We ran r2SCAN+rVV10 on Nb2Mo in I4/mmm, no. 139 and found that its formation energy is -0.10 eV/atom.
We ran r2SCAN on a (101)-oriented surface of Sc3Te2Se2 in C2/m, no. 12 and found that its surface energy σ is 0.32 J/m².
When AlSiS in R-3m, no. 166 is calculated with r2SCAN, the total magnetic moment per atom is 0.00 μB/atom.
We ran r2SCAN on Nb4AlC3 MAX phase and found that its energy width of the hyperbolic regime is 0.00 eV, its CIELAB chroma is 1, its lightness L* is 80.4, its red–green coordinate a* is 1, its color coordinate b* is 1 and its lowest principal plasma energy is 2.14 eV.
We ran HSE06 on Ca2InTaO6 in P21/c and found that its calculated bandgap is 5.66 eV.
We ran r2SCAN+rVV10 on a (10-1)-oriented surface of YSb3Se6 in P21/m, no. 11 and found that its surface energy σ is 0.26 J/m².
We ran HSE06 on SrSc2Te4 in Pnma and found that its calculated Eg (direct) is 1.14 eV.
When BaZn3Al2 in Cmcm, no. 63 is calculated with r2SCAN+rVV10, the total magnetic moment per atom is 0.00 μB/atom.
We ran B3LYP, of the electrons alone, at long wavelengths on Cd4BeTe5 in I-4, no. 82 and found that its birefringence is 0.008 and its optical refractive index is 2.700.
We ran r2SCANh on Ba3Er4O9 in R32, no. 155 (remark: 4f levels left out) and found that its calculated bandgap is 4.63 eV.
When La5Ni2Cu5 in C2/m is calculated with r2SCAN, the energy width of the hyperbolic regime is 0.00 eV, the CIELAB chroma is 4, the lightness L* is 79.5, the red–green coordinate a* is 0.00, the color coordinate b* is 4 and the lowest principal plasma energy is 2.45 eV.
When Pr2Rh2Cu in Cmce, no. 64 is calculated with PBEsol (remark: 4f moments left out), the total magnetic moment per atom is 0.00 μB/atom.
When YZr4N4 in C2/m, no. 12 is calculated with r2SCAN, the total magnetic moment per atom is 0.00 μB/atom.
When monoclinic Nd4Al2O9 is calculated with r2SCAN+rVV10, the mean atomic volume is 15.0 A^3/atom.
When wurtzite-derived Zn3MoN4 is calculated with r2SCAN, the ρ_calc is 5.97 g/cm^3, the energy above the convex hull of competing phases is -128 meV/atom and the cohesion energy is 4.01 eV/atom.
When L21 Ru2FeSi is calculated with r2SCAN, the intermediate principal plasma energy normalized to the largest is 1, the planar-surface αs is 46 %, the visible light transmission (VLT) at 10 nm film thickness is 16 %, the plasmonic FOM (−Re ε/Im ε) at 633 nm is 0.00, the reflectivity at 633 nm is 54 % and the reflectivity difference ΔR between polarisations at λ = 633 nm is 0 points.